DFT results

gas-phase EI fragmentation pathway Zr(OH)₂ + e⁻ → [Zr(OH)]⁺ + OH + 2e⁻ / PBE0-D3(BJ)//ωB97X-D3(BJ) (remark: not checked against measurements; a ground state's spin is unsure) / thermochemical threshold at 0 K 11.49 eV
added Rh atom in a-TiSi, relaxed from the largest voids, mean over sites / PBEsol on r2SCAN geometries (remark: the same calculation in r2SCAN missed its lab check; a learned potential made the glass; other atoms move most in some hops; single hops understate the barrier to diffusion) / migration barrier of the lowest-energy single hop, relative to its starting site 1.63 eV / dissolution energy at the saddle point of the lowest-barrier hop, relative to bulk Rh 0.29 eV
aqueous cleavage of the Sn-O bond of Sn(OH)3-OGa(OH)2(H2O) (a cluster model of an oxide of In, Ga, Zn or Sn, such as IGZO or ITO) by acid hydrolysis with H3O⁺, 3 further explicit waters, etchant at 1 mol/L, hydrolysis / ωB97M-V/SMD//B3LYP-D4 (remark: this method missed its lab check; includes the metal's uptake of water; the metal may hold too few waters; forms with a further bridge, which can be much lower, were left out) / ΔEel(separated reactants → reactant complex) -152.5 kJ mol⁻¹ / electronic energy of the transition state relative to the separated reactants (Sn-O breaks and H transfer) -103.5 kJ/mol / ΔE_elec of the product complex vs. separated reactants -136.2 kJ mol⁻¹
amorphous In-Ga oxide (In:Ga = 3:1), Ga atom (bonded to 4 O; to 5 O without the defect; 2.40 Å from the defect) at an O vacancy (charge 0; the missing O was bonded to 1 In and 2 Ga; nearest metals Ga at 1.5 Å, In at 1.9 Å, Ga at 2.4 Å, Ga at 2.7 Å and Ga at 3.5 Å) / HSE06 on r2SCAN geometries (remark: such values missed their lab check; a learned potential made the glass; the sign means little, as η is near 1) / ⁷¹Ga quadrupole coupling constant (C_Q) -21.2 MHz
wurtzite GaN with 8.33% La on the cation sublattice, (0001) film at -1% biaxial strain, one quasi-random Ga44La4N48 cell / LDA (remark: not checked against measurements) / longitudinal wave velocity along the c axis at constant electric displacement 7.47 km s⁻¹
interstitial O at the coincidence interface of Al-terminated θ-CuAl2(001) with O-terminated α-quartz SiO2(0001), one solute atom per 1.08 nm², matched at 3:5 surface cells, rotated by 15°, SiO2 strained by 3.5% and -0.4% / PBEsol (remark: not checked against measurements; an idealized interface, with no sites tried inside the SiO2; the partner has distorted) / segregation energy at the most stable site, relative to an interstitial site in bulk CuAl₂ (negative = favourable) -1.01 eV
the gas-phase dissociative ionization e⁻ + CoBr(CO)3 → CoBr(CO)2 + CO⁺ + 2 e⁻ / ωB97M-V//ωB97X-D3(BJ) (remark: not checked against measurements; a ground state's spin is unsure) / thermochemical threshold at 0 K 15.04 eV
dissociative attachment of an electron to an isolated GaCl₃(py) molecule to give GaCl₂(py) and an atomic chlorine anion, py: pyridine / ωB97M-V//ωB97X-D3(BJ) (remark: not checked against measurements) / thermochemical threshold at 0 K 0.91 eV
gaseous benzotriazole, C atom (bonded to H and 2 C; C-C 1.38 to 1.41 Å; the higher in binding energy of 2 such), isolated molecule / HSE06 ΔSCF on r2SCAN+rVV10 geometries / C 1s XPS binding energy on the vacuum scale with single-line experimental calibration 290.68 eV / ΔEB(C 1s) relative to C bound to 4 H in CH₄(g) -0.16 eV
clean Pt(111) surface, reaction HfCl4 → HfCl3* + Cl* at a full inhibitor layer of acetic acid (bound by AcOH → C2H3O2* + ½ H2; 7.2 per nm²), 1.67 nm² cell, gas at 10 Pa / transition-state theory on rev-vdW-DF2//r2SCAN+rVV10 (remark: not checked against measurements; a higher saddle may lie on the way; from a constrained structure, not a true saddle; includes a rearrangement of the surface; the inhibitors move aside, over an unknown barrier; the top may be a constrained point on the way into the layer; with estimated vibrations) / log10 k_fwd (k_fwd in s⁻¹, adsorbed reactant) at 250 °C 6.7
single Ag adatom on one-layer MoS₂ / PBEsol (remark: the same calculation in r2SCAN+rVV10 missed its lab check on barriers) / lowest hopping diffusion barrier 0.075 eV
Ta(HI)(NH) adsorbed on N-terminated ε-TaN(10-11) / RPBE//rev-vdW-DF2 (remark: the same calculation in rev-vdW-DF2 missed its lab check) / ΔEf [Ta(s), HI(g), NH₃(g), H₂(g) reference] -0.61 eV
P at the coincidence interface of Cu(111) with O-terminated α-quartz SiO2(0001), substituting on the most compressed Cu site, one solute atom per 0.66 nm², matched at 4:1 surface cells, rotated by 0°, SiO2 strained by 2.8% and 2.8% / r²SCAN (remark: not checked against measurements; an idealized interface, with no sites tried inside the SiO2) / energy change on moving the solute from a substitutional site in bulk Cu to the segregation site 0.13 eV
gas-phase dissociative ionization e⁻ + Mo(NtBu)Me2 → MoMe2⁺ + NtBu + 2 e⁻ / B2GP-PLYP-D3(BJ)//ωB97X-D3(BJ) (remark: not checked against measurements) / thermochemical threshold at 0 K 12.18 eV
F-exchanged β-Si₃N₄(0001) (initially 6.0 NH₂ and 6.0 NH per nm², 2.0 NH₂ per nm² replaced by F), 1.50 nm² cell / r2SCAN+rVV10 / vacuum level shift relative to the unmodified surface, referenced to the electrostatic potential deep in the slab 0.55 eV
gaseous Ru(dmae)2, dmae: 2-dimethylaminoethoxo / ωB97M-V//PBE0-D3(BJ) (remark: a ground state's spin is unsure) / ground-state spin multiplicity, M = 2S + 1 3
orthorhombic Pca2_1 ZrO₂:Y (6.25% of cation sites) with compensating vacancies on 1.56% and additional uncompensated vacancies on 1.56% of the O sites, stress-free, one quasi-random Zr30Y2O62 cell, uniform polarization reversal with the polar and spacer layers swapping roles / r²SCAN (remark: not checked against measurements) / activation barrier for ferroelectric switching 30.5 meV per formula unit / reaction energy of polarization switching, E_final − E_initial, without dopant rearrangement 7.2 meV per formula unit / spontaneous polarisation along c, taken as half the switched charge 49.8 μC/cm2
glassy InGaZnO₄, In atom (neighbours O at 2.06, 2.13, 2.13, 2.24 and 2.33 Å; nearest metal In at 3.22 Å; 2.09 Å from the defect) at an O vacancy (charge +1; the missing O was bonded to 2 In, 1 Ga and 1 Zn; nearest metals In at 1.8 Å, In at 2.1 Å, Ga at 2.1 Å, Zn at 2.7 Å and In at 3.1 Å) / LAK on r2SCAN geometries (remark: a learned potential made the glass) / s-orbital spin population in the atom's PAW sphere 0.042 electrons / np↑ − np↓ within the atomic PAW sphere 0.032 electrons / d spin density integrated over the atom's PAW sphere 0.010 electrons
a-SiO₂ (4.1 OH/nm²), reaction HexSH → C6H13S* + H* (by S-H scission, opening one of the surface's Si-O bonds; HexSH = hexanethiol), 1.45 nm² cell / ωB97M-V//r2SCAN+rVV10 (remark: not checked against measurements; one patch of a glass that a learned potential made; the slab has a lower form) / energy of the adsorbed products relative to the separated reactants -0.23 eV
periclase (magnesia), F dopant on an O site complexed with a N dopant on an O site, in its lowest form at each charge / HSE06 (remark: not checked against measurements) / hydrostatic strain-induced shift in formation energy for charge state q = 0 at ΔV/V = -1.5% 84 meV / hydrostatic strain-induced shift in formation energy for charge state q = 0 at ΔV/V = +1.5% -84 meV / formation energy shift for q = 0 under -2% in-plane biaxial strain on (001), energetically preferred orientation 137 meV / formation energy shift for q = 0 under +2% in-plane biaxial strain on (001), energetically preferred orientation -161 meV / E_form(ε = -1%) − E_form(ε = 0), uniaxial σ ∥ [110], q = 0, lowest-energy orientation 32 meV / E_form(ε = +1%) − E_form(ε = 0), uniaxial σ ∥ [110], q = 0, lowest-energy orientation -38 meV
amorphous indium gallium zinc oxide with an atomic ratio of In:Ga:Zn = 4:2:3, Ga atom (bonded to 4 O; to 5 O without the defect; 2.50 Å from the defect) at an O vacancy (charge +2; the missing O was bonded to 2 In, 1 Ga and 1 Zn; nearest metals Zn at 2.0 Å, In at 2.3 Å, In at 2.4 Å, Ga at 2.5 Å and Ga at 2.7 Å) / LAK on r2SCAN geometries (remark: such values missed their lab check; a learned potential made the glass) / ⁷¹Ga quadrupole coupling constant (C_Q) 35.6 MHz
gas-phase reaction HN(CH3)2 + Si(OH)3(Si(OH)3) → SiH(OH)3 + Si(OH)3(N(CH3)2), second reactant: a molecular model of an oxygen vacancy, which is an Si-Si bond; surface modeled: silica / CCSD(T)//ωB97X-D3(BJ) (remark: not checked against measurements) / ΔH_rxn at 298 K -96.6 kJ mol⁻¹
clean W(110) surface, reaction MoOF4 → MoF4* + O* at a full inhibitor layer of butanethiol (bound by BuSH → C4H9* + S* + ½ H2; 2.7 per nm²), less one molecule per cell,, 1.48 nm² cell / optB88-vdW//r2SCAN+rVV10 (remark: not checked against measurements) / transition-state energy relative to the separated reactants -3.49 eV / Ea from the adsorbed state 0.05 eV / ΔE‡ shift of the TS level by the inhibitor (inhibited − uninhibited, best site on each) 0.14 eV / energy of the adsorbed products relative to the separated reactants -3.72 eV
CHCCHC/Ru(0001) / rev-vdW-DF2 / d_min(C–Ru), adsorbate C to surface Ru 2.01 Å / d_max(C-C) within the adsorbate 1.45 Å / largest C-H bond length inside the adsorbate 1.10 Å